DFT results

Compound; Symmetry; Theory; Result
monoclinic AgAl3Mg; P2_1/m, no. 11; r2SCAN meta-GGA; resistivity–mean free path product along the worst axis 15.3 ×10⁻¹⁶ Ω m²
rhombohedral CoY; R-3m, no. 166; r²SCAN+rVV10; "stiffness matrix element C11 121 GPa; stiffness matrix element C12 56.6 GPa; stiffness matrix element C13 27.9 GPa; stiffness matrix element C33 102 GPa; stiffness matrix element C44 20.0 GPa; stiffness matrix element C14 9.0 GPa"
rhombohedral Cr3F12MgTl2; R-3m, no. 166; r²SCAN+U; "F 2p orbital occupancy per atom 5.7; fluorine 2p band centre (filled states only, Fermi level at zero) -6.91 eV"
hexagonal LuO19Ta7; P-6c2, no. 188; r2SCAN meta-GGA; electron band mass 3.50 m₀
monoclinic Ge2RuSm2; C2/m, no. 12; r2SCAN meta-GGA; "volume-normalized absorption cross section of a small nanosphere in water (400–700 nm) 13 μm²/μm³; volume-normalized absorption cross section of a small nanosphere in water (700–1350 nm) 5.5 μm²/μm³"
monoclinic Cl4CsKMn; P2_1/m, no. 11; r²SCAN+U+rVV10; electron band mass 0.72 m₀
cubic Au3Er3Sb4; I-43d, no. 220; r2SCAN meta-GGA; "density-of-states mass of conduction electrons 0.47 m₀; CB effective density of states at 300 K 8.2e+18 cm^-3; energy difference between the first and second conduction bands 0.00 eV; hole effective mass 0.93 m₀; DOS effective mass m*_DOS (holes) 4.4 m₀; N_v at 300 K 2.3e+20 cm^-3"
tetragonal ordered NiGa0.5Al1.5; P-4m2, no. 115; r2SCAN meta-GGA; "plasma energy ħω_p 7.56 eV; root-mean-square Fermi velocity 8.95 ×10⁵ m/s; product of electrical resistivity ρ and carrier mean free path λ 7.95 ×10⁻¹⁶ Ω m²; lowest plasma frequency ω_p 7.07 eV; maximum plasma energy ħω_p 7.79 eV; ρλ product along the best axis 7.43 ×10⁻¹⁶ Ω m²"
rhombohedral BO3Y; R-3c, no. 167; r²SCAN shifted to the HSE06 gap; "real part of the refractive index at 589 nm with the electric field perpendicular to c 1.77; RI at 589 nm (along c) 1.72"
hexagonal Al3Hf2Ni; P6_3/mmc, no. 194; r2SCAN meta-GGA; "density of states at the Fermi energy including spin-orbit interaction 0.69 per eV per atom; SOC-corrected cohesive energy 5.15 eV per atom"
tetragonal ordered Ta2.5Nb0.5Pt; P-4m2, no. 115; r2SCAN meta-GGA; "reflectance at 450 nm 67 %; reflectance at 550 nm 62 %; reflectance at 633 nm 62 %; reflectance at 650 nm 62 %"
monoclinic CaY5; Cm, no. 8; r2SCAN meta-GGA; stiffness matrix element C46 0.5 GPa
KNa2NpO5; Immm; r2SCAN meta-GGA; "density-of-states mass of conduction electrons 37 m₀; CB effective density of states at 300 K 5.7e+21 cm^-3; energy difference between the first and second conduction bands 0.67 eV; hole effective mass 3.9 m₀; DOS effective mass m*_DOS (holes) 8.5 m₀; N_v at 300 K 6.2e+20 cm^-3"
tetragonal ordered Sr0.75Ca0.25F2; I4/mmm, no. 139; r2SCAN meta-GGA; K_0 78 GPa
tetragonal Au4IrZn5; P4/mmm, no. 123; r2SCAN meta-GGA; density of states at the Fermi energy including spin-orbit interaction 0.24 per eV per atom
trigonal Ag2Cl9Cs3Pd; P-3m1, no. 164; r²SCAN+rVV10; "L* 59; colour parameter a* 1; CIELAB b* 36; chroma C* 36"
triclinic F11OV4; P1, no. 1; r²SCAN+U; "density-of-states mass of conduction electrons 19 m₀; CB effective density of states at 300 K 2.1e+21 cm^-3; splitting between the lowest CB and the next like-spin CB 0.09 eV; spin splitting between the conduction band edges 1.12 eV; hole effective mass 17 m₀; DOS effective mass m*_DOS (holes) 12 m₀"
triclinic O20SrTi11; P-1, no. 2; r²SCAN+U; "modulus of rigidity 76.9 GPa; Young's modulus 197 GPa; Poisson coefficient 0.28; crystal density 4.34 g/cm³; K 150 GPa; A_U 0.28"
Sr4PtZn3; Pmm2; r2SCAN meta-GGA; V/N 30 Å3/atom
orthorhombic langbeinite-type Co2K2O12S3; -; r²SCAN+U shifted to the HSE06 gap; "direct absorption onset at α = 1 μm⁻¹ 5.28 eV; theoretical E_onset − E_g 0.57 eV; direct absorption onset at α = 10 μm⁻¹ 6.88 eV; α_dir(589 nm) 0.00 per μm; ideal solar conversion efficiency of a 0.5 micron thick PV cell without phonon-assisted absorption 0.0 %"
La2Ni5Cu5; Pmmm; r2SCAN meta-GGA; "L* 81; colour parameter a* 2; CIELAB b* 4; chroma C* 4"
rhombohedral Ga4IrNi2Sr; R-3m, no. 166; r2SCAN meta-GGA; g(E_F) 0.44 per eV per atom
trigonal As2Cs3KNa2; P3m1, no. 156; r²SCAN+rVV10; "⟨q_Bader⟩(Cs) 0.59 e; ⟨q_Bader⟩(K) 0.72 e; ⟨q_Bader⟩(Na) 0.75 e; ⟨q_Bader⟩(As) -2.00 e"
tetragonal CaPtRhY; P4mm, no. 99; r2SCAN meta-GGA; "interband part of Im ε(ω) at a photon energy of 0.5 eV 121; interband part of Im ε(ω) at a photon energy of 0.75 eV 76; interband part of Im ε(ω) at a photon energy of 1 eV 53; interband part of Im ε(ω) at a photon energy of 1.25 eV 31; interband part of Im ε(ω) at a photon energy of 1.5 eV 20; interband part of Im ε(ω) at a photon energy of 2 eV 11"